Simulation summary

| crystal | system | method | dTS(C–H) of the bond cleaved in the reaction [angstrom] | lower limit on the imaginary-mode wavenumber at the TS [cm^-1] |
|---|---|---|---|---|
| clean Cu(111) | reaction Mo(NtBu)2(NMe2)2 → C12H29MoN4* + H* (by C-H scission; Mo(NtBu)2(NMe2)2 = bis(tert-butylimido)bis(dimethylamido)molybdenum), 1.48 nm² cell | r²SCAN+rVV10 | 1.75 | 747 |